{"formula": "As8 Ga5 In3", "sg": "#160", "case": "ordering with R3m symmetry, 12% of pairs unlike", "xc": "mBEEF", "remark": "doubtful: it includes the strain energy of another functional's geometry", "ΔE relative to the R3m ordered structure (38% unlike pairs) [meV per atom]": -0.559}